Simulation summary

An O atom (bonded to 3 In; 3.52 Å from the defect) at interstitial H (charge -1; as H on metal; nearest metals In at 1.9 Å, In at 2.1 Å, Ga at 3.1 Å, Zn at 3.3 Å and Zn at 3.5 Å) in underdense amorphous InGaZnO4 of density 5.24 g/cm³ was studied in DFT-r2SCAN (remark: not checked against measurements; a learned potential made the glass; usually not the lowest form at this charge; without the cell's charged background, about 0.2 eV higher per unit of positive charge; with the core hole its sign may differ), where its O 1s BE shift (initial state only) vs. mean O BE of the defect-free film equals -0.46 eV and its initial-state O 1s core-level binding energy shift relative to the same atom in the defect-free structure equals -0.08 eV.
Within rev-vdW-DF2//r2SCAN+rVV10, the reaction Ru(C6H6)(chd) → Ru(C6H6)* + chd* (Ru(C6H6)(chd) = (benzene)(1,3-cyclohexadiene)ruthenium) on clean Mo(110) surface (simulation cell cross-section 1.12 nm²) (remark: not checked against measurements) is found to have a reaction energy from the separated reactants to the adsorbed products of -4.65 eV.
hexagonal close-packed Ru(0001) with randomly deposited, annealed F at an areal density of 7.9 atoms/nm² (arithmetic mean, n = 2 samples, simulation cell 101 Å² in area) was studied in LAK + Boltzmann transport (remark: the same calculation in r2SCAN missed its lab check), where its 1 - p (0 for a specular surface) equals 0.495 and its thickness-normalised excess resistivity Δρ·d for one surface of a thick film equals 3.55 μΩ cm nm.
Within ωB97M-V//r2SCAN+rVV10 with a CCSD(T) cluster correction, the reaction Cl* + Ge2H6 → H* + GeH2(GeH3)Cl on Cl-passivated Si(100)-2×1 with each dimer atom bonded to one Cl (simulation cell cross-section 1.18 nm²) (remark: not checked against measurements) is found to have a reaction energy from the separated reactants to the adsorbed products of -0.04 eV, a ΔE, separated reactants → separated products of 0.23 eV and a by-product desorption energy of 0.26 eV.
the gas-phase reaction InCl2 → InCl + Cl was studied in CCSD(T)//PBE0-D3(BJ) (remark: not checked against measurements), where its bond-breaking enthalpy at 298 K equals 165.3 kJ/mol.
Si_Ga + H near the interface of amorphous HfO2 on amorphous InGa3Zn2O8 (z = 3.0 Å into amorphous InGa3Zn2O8, with z = 0 at interface 1) was studied in DFT-HSE06 (remark: one site in one model), where its total spin magnetic moment (q = +2) equals 0.00 Bohr magnetons.
Within PBE0-D3(BJ)/SMD//B3LYP-D4, Ga-N bond breaking by acid hydrolysis (H3O⁺, aqueous) in the GaCl2(H2O)-NH2 cluster model of GaN (explicit solvation by 3 extra waters, 1 molar etchant, hydrolytic mechanism) (remark: this method missed its lab check; the change with temperature is unreliable; the metal has fewer neighbors than in many solids, so may react far more easily than its film; the metal may hold too few waters; ωB97M-V's barriers on metals are below measured ones) is found to have a log10 k (Eyring, per bond, k in s⁻¹, 80 °C, 1 M etchant) of 2.5 and a log10 k (Eyring, per bond, k in s⁻¹, 160 °C, 1 M etchant) of 2.7.
D019 MoRh3 (P63/mmc) ((10-11) top surface, current in that plane and perpendicular to [-12-10], single crystal with fully diffuse surfaces) was studied in r2SCAN + a Boltzmann size-effect model (remark: not checked against measurements; its bulk resistivity comes from a calculation that missed its lab check), where its thin-film resistivity at 295 K and 5 nm thickness equals 32.6 uOhm cm, its thin-film resistivity at 295 K and 10 nm thickness equals 26.0 uOhm cm and its thin-film resistivity at 295 K and 20 nm thickness equals 22.6 uOhm cm.
Within harmonic transition-state theory on optB88-vdW//rev-vdW-DF2, the reaction AlH(CH3)2Br* + TaBr4* → Al(CH3)2Br* + TaHBr4* on the Al-terminated Al3Ta(110) surface (remark: the same calculation in rev-vdW-DF2 missed its lab check on barriers; close to its periodic image, so may depend on the cell's size; the barrier may be too low, as DFT didn't follow the whole path; a much lower path may exist) is found to have a log10 of the forward rate constant in s⁻¹ at 200 °C, per site at unit coverages of -12.0, a log10 of the forward rate constant in s⁻¹ at 300 °C, per site at unit coverages of -7.9, a log10 of the forward rate constant in s⁻¹ at 400 °C, per site at unit coverages of -5.0 and a lg(k_rev/s⁻¹) at 300 °C, site-normalised, unit coverages of -5.6.
Within rev-vdW-DF2//r2SCAN+rVV10, the reaction [C6H6N]* + HfCp2Cl2 → Cl* + [C6H6N]Hf(C5H5)2Cl (HfCp2Cl2 = dichlorobis(cyclopentadienyl)hafnium) at a full inhibitor layer of aniline (bound by aniline + OH* → C6H6N* + H2O; 4.2 per nm²) on a-HfO2 slab with 6.7 surface OH per nm² (simulation cell cross-section 1.19 nm²) (remark: not checked against measurements; one patch of a glass that a learned potential made) is found to have a transition-state energy referenced to the reactants at infinite separation of 1.70 eV, a ΔE‡ (from the adsorbed state) of 2.33 eV, a reaction energy from the separated reactants to the adsorbed products of -0.31 eV and a ΔE, separated reactants → separated products of 0.66 eV.
Within r2SCAN + SOC, Sc3Ni4Ge4 (Immm) (r2SCAN-relaxed structure, a < b < c) is found to have a ρ₀λ product along a (constant mean free path approximation) of 17.5 ×10⁻¹⁶ Ω m², a ρλ along the b axis at constant λ of 33.5 ×10⁻¹⁶ Ω m², a ρλ along the c axis at constant λ of 23.7 ×10⁻¹⁶ Ω m² and a ρλ (constant λ, from direction-averaged σ) of 23.2 ×10⁻¹⁶ Ω m².
Within DFT-r2SCAN, tetragonal (P42/nmc) Hf0.5Zr0.5O2 with S on 3.12% of the anion sites (fully relaxed Hf16Zr16O62S2 supercell, one special quasi-random structure) (remark: not checked against measurements; the tetragonal cell is distorted, and is tetragonal only on average; the cell is held, and may deform if free) is found to have an average high-frequency dielectric constant ε∞ of 5.01.
an Li atom dissolved interstitially in amorphous ZnSnO3 (defect charge +1, EF at mid-gap, mean over cells (lowest-energy site in each)) was studied in DD-PBE0 on r2SCAN geometries (remark: not checked against measurements; a learned potential made the glass), where its solution energy relative to a free lithium atom equals -5.26 eV.
The reaction O-H* + HfCp(NMe2)3 → O-Hf(C5H5)(NMe2)2* + HNMe2 (HfCp(NMe2)3 = (cyclopentadienyl)tris(dimethylamido)hafnium) on amorphous WO3 surface bearing 4.1 OH groups per square nanometer, a model of the native oxide on W metal (cell footprint 1.46 nm², gas pressure set to 10 Pa) was studied in transition-state theory on optB88-vdW//r2SCAN+rVV10 (remark: r2SCAN+rVV10 missed its lab check on sticking probabilities; an upper limit; no saddle was found; one patch of a glass that a learned potential made), where its base-10 logarithm of the reactive sticking coefficient, 250 °C equals 0.0.
An F atom (in F4Mo; bonded to Mo; one of 2 alike) of reacted MoF6 (split into F4Mo (on Si and Ti) and 2 × F (on Ti)) on clean C54-TiSi2(001) (coverage 0.64 × 10¹⁴ cm⁻²) was studied in PBEsol ΔSCF on r2SCAN+rVV10 geometries (remark: not checked against measurements; the thin slab distorts; the surface is metastable, as it has a lower form; other products may be lower), where its ΔEB(F 1s) relative to Mo-bonded F in MoF6 gas with the surface's pre-adsorption work function added equals -5.39 eV.
Within DFT-HSE06, a Ga dangling bond (backed by two As and one O) near the interface of Al2O3 on cation-terminated In0.5Ga0.5As(001) (0.5 Å into the In0.5Ga0.5As from interface 2, the lower cation-terminated (001) face of In0.5Ga0.5As against Al2O3, total charge 0, reaction: Ga• + HCl → Ga-Cl + H) (remark: one path at one site in one model; the dangling bond's spin starts on another atom; the released atom ends up bonded, not free; the products have a lower arrangement; not checked against measurements) is found to have an energy change from the isolated neutral dangling bond and gaseous HCl to the final state of -0.80 eV.
Within ωB97M-V/SMD//B3LYP-D4, the sixth intermediate in the aqueous cleavage of the Si-N bond of Si(NH2)3-NHSiH3 (a cluster model of silicon nitride) by H2SO4 (3 further explicit waters, etchant at 1 mol/L, its parts already together, associative path; at this point: adduct) is found to have a Si–N(leaving group) Wiberg bond index of 0.46, a q_IAO(central Si) of 1.72 e and an intrinsic atomic orbital (IAO) charge of the departing nitrogen of -0.93 e.
Cl substituting for Sc at the Σ5 (310)[001] symmetric tilt grain boundary in L12 Al3Sc (solute coverage 0.95 atoms/nm²) was studied in DFT-r2SCAN, where its minimum Cl–Al separation equals 2.50 Å, its minimum Cl–Sc separation equals 2.57 Å and its GB expansion along the plane normal, referenced to the clean GB equals 0.03 Å.
Within LAK, ZrNiAl (P-62m) (at the r2SCAN equilibrium geometry) is found to have a G/A (ballistic) across (0001) of 0.580 ×10¹⁵ S/m², a G/A (ballistic) across (10-10) of 0.108 ×10¹⁵ S/m², a G/A (ballistic) across (11-20) of 0.108 ×10¹⁵ S/m² and a G/A (ballistic) across (10-11) of 0.503 ×10¹⁵ S/m².
Within harmonic transition-state theory on RPBE//rev-vdW-DF2, the reaction star-C4* → CCC* + C* on Rh(211) (star-C4: three bare carbon atoms around a fourth) is found to have a log10 of the forward rate constant in s⁻¹ at 200 °C of 8.8, a log10 of the forward rate constant in s⁻¹ at 300 °C of 9.6, a log10 of the forward rate constant in s⁻¹ at 400 °C of 10.1 and a lg(k_rev/s⁻¹) at 300 °C, site-normalised, unit coverages of -1.2.
the gas-phase reaction B(iPr)3 → BH(iPr)2 + propene was studied in transition-state theory on ωB97M(2)//PBE0-D3(BJ) (remark: not checked against measurements), where its log10(k∞/s⁻¹) at 200 °C equals -2.2, its log10(k∞/s⁻¹) at 300 °C equals 0.4 and its log10(k∞/s⁻¹) at 400 °C equals 2.3.
Within PBE0-D3(BJ), gaseous Ta(NtBu)(NEt2)3 is found to have a smallest Ta-N interatomic distance, central atom to ligand of 1.771 Å, a largest Ta-N separation between central Ta and a ligand N of 2.004 Å, a partial charge on the central Ta from IAO population analysis of 1.37 e and a q_Bader(Ta), central atom of 2.55 e.
Within r2SCAN with HSE06 band edges + a polaron self-interaction correction, a Na substitutional on Si (Na_Si) in alpha-quartz SiO2 (remark: an unsure finite-size correction; a charge may not be stable; the host's gap may be too narrow; the carriers probably lie mostly on the host's atoms) is found to have a (2-/3-) CTL above the VBM of 5.57 eV and a (2-/3-) CTL below the CBM of 2.23 eV.
Within HSE06 on r2SCAN+rVV10 geometries, antipolar Pbca Hf0.5Zr0.5O2 co-doped with 6.25% Ga and 6.25% Sc on the cation sublattice and charge-compensated by 3.12% vacancies on the O sublattice (fully relaxed Hf14Zr14Ga2Sc2O62 supercell, one special quasi-random structure) (remark: not checked against measurements) is found to have a computed Eg (counting any defect levels) of 5.21 eV.
gaseous CH3OSi(OCH3)(SiH3)OCH3 was studied in ωB97X-D3(BJ), where its dipole moment μ equals 1.58 D.
The reaction Hf(NEtMe)4 → HfC12H32N4(H)* (in which the surface's O-H bond parts, with what it took from the surface in brackets; Hf(NEtMe)4 = tetrakis(ethylmethylamido)hafnium) on a-Al2O3 slab with 7.2 surface OH per nm² (cell footprint 2.22 nm², gas pressure set to 10 Pa) was studied in transition-state theory on rev-vdW-DF2//r2SCAN+rVV10 (remark: this method missed its lab check on sticking probabilities; includes a surface proton's move; no saddle was found; one patch of a glass that a learned potential made; the product can fall back, so it assumes a further step that takes 1 s; the slab has a lower form), where its log10 of the net rate per site in s⁻¹ at 150 °C, ignoring competing reactions equals 4.1, its log10 of the net rate per site in s⁻¹ at 250 °C, ignoring competing reactions equals 1.6, its log10 of the net rate per site in s⁻¹ at 350 °C, ignoring competing reactions equals -1.5 and its log10 of the net rate per site in s⁻¹ at 450 °C, ignoring competing reactions equals -3.8.
Within transition-state theory on rev-vdW-DF2//r2SCAN+rVV10, the reaction Ru(EtCp)2 → Ru(EtCp)* + EtCp* (Ru(EtCp)2 = bis(ethylcyclopentadienyl)ruthenium) at a full inhibitor layer of benzenethiol (bound by PhSH → C6H5S* + ½ H2; 5.4 per nm²), less one molecule per cell, on bare Cu(111) (1.48 nm² cell, gas at 10 Pa) (remark: not checked against measurements; a surface atom is drawn up, over an unknown barrier; from a constrained structure, not a true saddle; the final products' energy is unknown; with estimated vibrations) is found to have a log10 of the net rate per site in s⁻¹ at 150 °C, ignoring competing reactions of -38.9, a log10 of the net rate per site in s⁻¹ at 250 °C, ignoring competing reactions of -31.6 and a log10 of the net rate per site in s⁻¹ at 350 °C, ignoring competing reactions of -26.5.
Within r2SCAN+rVV10, a bilayer of WSSe (S-W-Se from the bottom) on MoSSe (Se-Mo-S from the bottom) in AbA CbC stacking (sites lettered from the bottom, anions in capitals, strained to a common lattice) (remark: not checked against measurements) is found to have an energy relative to AbA BaB stacking of 11.01 meV per unit cell, a vertical distance between the nearest atomic planes of adjacent layers of 3.126 Å, a potential step (top vacuum minus bottom vacuum) of 11.6 mV, a rigid-layer shear mode frequency of 14.7 cm^-1, a rigid-layer breathing mode frequency of 27.6 cm^-1 and a Δne transferred from the lower to the upper layer of -1.07 ×10¹² cm⁻².
A random atom in amorphous indium gallium oxide with an atomic In:Ga ratio of 1:2 (defect-free) was studied in r2SCAN ΔSCF (remark: not checked against measurements; a learned potential made the glass), where its In 3d core-level shift (CLS) from the mean In 3d BE of the defect-free film, maximum across 4 sites equals 0.36 eV, its In 3d XPS BE shift variability between sites (1 SD, n = 4) equals 0.21 eV, its O 1s XPS binding-energy shift from the element's mean in the defect-free film (16-site average) equals -0.03 eV, its ΔBE(O 1s) relative to the O mean in the defect-free film (min of 16 sites) equals -0.64 eV, its O 1s core-level shift (CLS) from the mean O 1s BE of the defect-free film, maximum across 16 sites equals 0.47 eV and its O 1s XPS BE shift variability between sites (1 SD, n = 16) equals 0.35 eV.
Within DFT-HSE06, Ba/Ta co-substituted Hf0.5Zr0.5O2 (monoclinic, P21/c) with cation fractions of 6.25% and 12.5%, respectively (fully relaxed Hf13Zr13Ta4Ba2O64 supercell, one special quasi-random structure) (remark: the monoclinic phase is strongly distorted) is found to have a tr(ε^S)/3 (static, relative) of 21.1, a lowest principal low-frequency permittivity at constant strain, electronic plus ionic of 16.9, a median principal value of the static relative permittivity tensor, constant strain of 21.9 and a largest principal static εr at constant strain of 24.6.
the gas-phase dissociative electron attachment e⁻ + TiF(NH2) → Ti(NH2)⁻ + F was studied in CCSD(T)//ωB97X-D3(BJ) (remark: not checked against measurements), where its thermodynamic threshold energy at 0 K equals 5.78 eV.
Within DD-r2SCAN, an O-site vacancy (V_O) in monoclinic ZrO2 (O site in a shell of 4 Zr, mean radius 2.21 Å, charge states +1 and 0 with net moments of 1 μB and 0 μB respectively, the +1 state being metastable) is found to have a mass-weighted structural difference ΔQ = (Σ mi ΔR_i²)^½ between charge states +1 and 0 of 2.03 amu^½ Å and a largest atom displacement on changing charge state, +1/0 of 0.10 Å.